SrBiO2I [Cmcm] by r2SCAN -> total magnetic moment per atom 0.00 μ_B/atom
N2H8ThW6S20Br14 [P-1] by HSE06+D3 -> total magnetic moment per atom 0.00 μ_B/atom
Sr3Bi4O9 [P3, trigonal] by r2SCAN+rVV10 -> total magnetic moment per atom 0.00 μ_B/atom
Zn3Be4O7 [P6_3, hexagonal] by r2SCAN -> total magnetic moment per atom 0.00 μ_B/atom
Zn2SeS [I-42d] by r2SCAN -> total magnetic moment per atom 0.00 μ_B/atom
Cs2CrO4 [Pnma] by r2SCANh -> total magnetic moment per atom 0.00 μ_B/atom
Na5IO6 [C2/m] by r2SCAN -> total magnetic moment per atom 0.00 μ_B/atom
Sc2ZrGe3 [Pnma] by r2SCAN -> total magnetic moment per atom 0.00 μ_B/atom
PdReN2 [P6_3/mmc, hexagonal] by r2SCAN -> total magnetic moment per atom 0.00 μ_B/atom
Ti3BN [Cmcm, orthorhombic] by PBEsol -> total magnetic moment per atom 0.00 μ_B/atom
TiPdPt2 [P4/mmm, tetragonal] by r2SCAN -> total magnetic moment per atom 0.00 μ_B/atom
YHO [P2_1/c, monoclinic] by PBE0 -> total magnetic moment per atom 0.00 μ_B/atom
Tc3Ge [P6_3/mmc, hexagonal] by r2SCAN (remark: the magnetic order is undecided) -> total magnetic moment per atom 0.00 μ_B/atom
MgSn5Si4Se12 [P312, trigonal] by r2SCAN+rVV10 -> total magnetic moment per atom 0.00 μ_B/atom
GaVI2Cl [Cmcm, orthorhombic] by r2SCAN+rVV10 (remark: the magnetic order is undecided) -> total magnetic moment per atom 0.60 μ_B/atom
Cs2Li3WAs3Se [P2_1/c, monoclinic] by r2SCAN -> total magnetic moment per atom 0.00 μ_B/atom
TiTcGe [P-62m, hexagonal] by r2SCAN -> total magnetic moment per atom 0.00 μ_B/atom
YCr4C4 [I4/m, tetragonal] by r2SCAN -> total magnetic moment per atom 0.40 μ_B/atom
Sr23MoSi7PO8 [Pm, monoclinic] by r2SCAN+rVV10 -> total magnetic moment per atom 0.00 μ_B/atom
Rh8H7 [Fm-3m, cubic] by PBEsol -> total magnetic moment per atom 0.00 μ_B/atom
Sr4HfTi2O10 [Cmcm, orthorhombic] by HSE06 -> total magnetic moment per atom 0.00 μ_B/atom
BeGe2Si28N40 [Pm, monoclinic] by r2SCAN -> total magnetic moment per atom 0.00 μ_B/atom
3R-MoS2 [R3m] by rev-vdW-DF2 -> total magnetic moment per atom 0.00 μ_B/atom
TlMgF3 [P6_3/mmc, hexagonal] by r2SCAN -> total magnetic moment per atom 0.00 μ_B/atom
Zr5Ir3Au7 [Imm2] by r2SCAN -> total magnetic moment per atom 0.00 μ_B/atom
K4PbF6 [R-3c, rhombohedral] by r2SCAN+rVV10 -> total magnetic moment per atom 0.00 μ_B/atom
CsHf4Ti2Si10Te2 [Amm2, orthorhombic] by r2SCAN+rVV10 -> total magnetic moment per atom 0.00 μ_B/atom
KPdNb7O19 [Pc, monoclinic] by r2SCAN -> total magnetic moment per atom 0.00 μ_B/atom
LiTaIrGa [F-43m] by r2SCAN+rVV10 -> total magnetic moment per atom 0.00 μ_B/atom
ZnBe3O4 [P-43m, cubic] by r2SCAN -> total magnetic moment per atom 0.00 μ_B/atom
Ce9Cu2O20 [I41/a] by r2SCAN+U (remark: the magnetic order is undecided) -> total magnetic moment per atom 0.00 μ_B/atom
In2Al2C [R-3m, rhombohedral] by r2SCAN -> total magnetic moment per atom 0.00 μ_B/atom